compound & system & theory & remark & onset of the O K-edge absorption (where the cross-section reaches 0.25 Mb) [eV] & centroid of the O K-edge absorption (over 528 to 548 eV) [eV] & peak energy of the O K-edge absorption (1st of 2 peaks) [eV] & peak energy of the O K-edge absorption (2nd of 2 peaks) [eV] \\
\hline
a-InGaZnO$_4$ model prepared by cooling at 3 K/ps & O atom (neighbours Ga at 1.94 Å (which has 5 O), In at 2.08 Å (5 O), In at 2.20 Å (6 O), In at 2.24 Å (6 O)), non-defective cell, melt-quench realization 4, spectrum broadened by 1 eV, photon energies calibrated using the experimental ZnO peak & r2SCAN with a full core hole & such values missed their lab check; a learned potential made the glass & 532.04 & 538.59 & 534.3 & 540.2 \\